formula; space group; theory; calculated energy band gap [eV]; observed
CoV2O6; Pbcn; r2SCAN+U; 1.9; -
silver beryllium tin sulfide (Ag2BeSnS4); I-4; HSE06; 2.1; -
Cs3SbF6; R3; HSE06; 5.9; -
thallium tantalum oxide (TlTaO3); R-3; HSE06; 3.9; -
GeNbSbO6; P3; HSE06; 3.0; -
TlCdAsSe3; Pmn21; HSE06; 1.9; -
intermetallic Ba2CuBi; Fm-3m; HSE06; 0.4; -
NaBaMgGeN3; C2/m; r2SCAN; 2.2; -
BeMgP2S6; P-31c; HSE06+D3; 3.6; -
Sr6GeN2Se; Pmn2_1; HSE06; 0.8; -
thallium gold sulfide (TlAuS); Cmcm; G0W0 with spin-orbit coupling; 1.1; -
SnGe2Se3; P3m1; r2SCAN+rVV10; 0.4; -
hollandite TiO2; I4/m; HSE06; 4.2; TiO2 (phase not stated): band gap 3.0 eV (bulk)
YSc(BO3)2; R-3; HSE06; 6.6; -
Li2BeSi5; P212121; HSE06; 0.5; -
hafnium tungsten oxide (HfW2O8); C2/m; HSE06; 2.8; -
AlCuTeSe; Cc; DD-r2SCANH with spin-orbit coupling; 2.3; -
strontium lead selenide (SrPb4Se5); R-3m; HSE06; 1.1; -
copper zinc titanium selenide (Cu2ZnTiSe4); P-42m; HSE06; 1.7; -
In2MgSiP4; I-42m; r2SCAN; 2.0; -
CsRb2VTe4; P212121; HSE06; 1.6; -
barium osmium iridium boride (BaOsIrB2); Fdd2; HSE06; 0.0; -
intermetallic Hg2TlBi2; I4/mmm; r2SCAN+rVV10; 0.0; -
vanadium cobalt silicide (VCoSi); F-43m; r2SCAN; 0.8; -
TlSe-type InTlS2; -; DD-r2SCANH with spin-orbit coupling; 1.6; InTlS2 (C2/c): band gap 2.2 eV (indirect)
AuBSe2; Pna21; HSE06; 2.4; -
CrRh3O6; R-3; HSE06; 3.0; -
Sr2Pd3O8; R-3m; HSE06; 2.4; -
AlS; P2/m; HSE06; 2.6; -
stannite Cu2CdSiTe4; I-42m; HSE06; 1.3; -
NF3; R3m; rev-vdW-DF2; 6.3; -
CoBaTeO6; P312; r2SCAN+U; 1.9; -